| compound | space group | case | functional | E_surf [J/m2] |
|---|---|---|---|---|
| Rh3Ir4Fe | C2/m, monoclinic | (0 1 0) facet, thickness t = 5.4 Å | DFT (PBEsol) | 3.17 |